Calculated properties

Q: What does DFT-r2SCAN give for DyTa7O19 in P-6c2, no. 188?
A: The stiffness coefficient c11 is 285 GPa, the stiffness coefficient c12 is 234 GPa, the stiffness coefficient c13 is 99.0 GPa, the stiffness coefficient c33 is 390 GPa and the stiffness coefficient c44 is 77.6 GPa.

Task: estimate the r2SCAN+U result for γ-MnO(OH).
Answer: stiffness coefficient c11 204 GPa, stiffness coefficient c12 50.8 GPa, stiffness coefficient c13 90.2 GPa, stiffness coefficient c22 164 GPa, stiffness coefficient c23 56.4 GPa and stiffness coefficient c33 262 GPa

Task: estimate the DFT-r2SCAN result for AgRhGeS4 in Imma.
Answer: stiffness coefficient c11 147 GPa, stiffness coefficient c12 60.2 GPa, stiffness coefficient c13 75.6 GPa, stiffness coefficient c22 159 GPa, stiffness coefficient c23 77.9 GPa and stiffness coefficient c33 130 GPa

Q: What does DFT-r2SCAN give for NiPdAuIn in Pmmm, no. 47?
A: The stiffness coefficient c11 is 208 GPa, the stiffness coefficient c12 is 136 GPa, the stiffness coefficient c13 is 137 GPa, the stiffness coefficient c22 is 221 GPa, the stiffness coefficient c23 is 117 GPa and the stiffness coefficient c33 is 222 GPa.

Task: estimate the DFT-r2SCAN result for La2ScAl in P21/m.
Answer: stiffness coefficient c11 61.4 GPa, stiffness coefficient c12 26.0 GPa, stiffness coefficient c13 30.8 GPa, stiffness coefficient c22 77.9 GPa, stiffness coefficient c23 26.4 GPa and stiffness coefficient c33 74.4 GPa

Q: What does DFT-r2SCAN give for Y3O2F5 in Pnma, no. 62?
A: The stiffness coefficient c11 is 206 GPa, the stiffness coefficient c12 is 63.6 GPa, the stiffness coefficient c13 is 88.4 GPa, the stiffness coefficient c22 is 171 GPa, the stiffness coefficient c23 is 66.7 GPa and the stiffness coefficient c33 is 175 GPa.

Q: What does DFT-r2SCAN give for Pd4PtZn5 in P4/mmm, no. 123?
A: The stiffness coefficient c11 is 268 GPa, the stiffness coefficient c12 is 100 GPa, the stiffness coefficient c13 is 145 GPa, the stiffness coefficient c33 is 200 GPa, the stiffness coefficient c44 is 86.8 GPa and the stiffness coefficient c66 is 58.9 GPa.

Q: What does DFT-r2SCAN give for Ca2PdZn in P21/m, no. 11?
A: The stiffness coefficient c11 is 65.3 GPa, the stiffness coefficient c12 is 33.7 GPa, the stiffness coefficient c13 is 25.8 GPa, the stiffness coefficient c22 is 69.4 GPa, the stiffness coefficient c23 is 34.0 GPa and the stiffness coefficient c33 is 58.7 GPa.

Q: What does DFT-r2SCAN give for TbCoGe in Pnma?
A: The stiffness coefficient c11 is 162 GPa, the stiffness coefficient c12 is 30.4 GPa, the stiffness coefficient c13 is 40.1 GPa, the stiffness coefficient c22 is 170 GPa, the stiffness coefficient c23 is 56.9 GPa and the stiffness coefficient c33 is 99.2 GPa.

Q: What does DFT-r2SCAN give for Cu2Ru3O8 in C2/m, no. 12?
A: The stiffness coefficient c44 is 66.0 GPa, the stiffness coefficient c55 is 67.3 GPa, the stiffness coefficient c66 is 36.8 GPa, the stiffness coefficient c15 is 22.4 GPa, the stiffness coefficient c25 is 3.1 GPa and the stiffness coefficient c35 is 0.3 GPa.

Q: What does DFT-r2SCAN give for Na2Ba6Si4O15 in P21/c, no. 14?
A: The stiffness coefficient c46 is 3.7 GPa.

Task: estimate the DFT-r2SCAN result for Ca2Zn3Ga in Cm.
Answer: stiffness coefficient c44 35.2 GPa, stiffness coefficient c55 33.0 GPa, stiffness coefficient c66 36.9 GPa, stiffness coefficient c15 -3.0 GPa, stiffness coefficient c25 13.5 GPa and stiffness coefficient c35 -2.0 GPa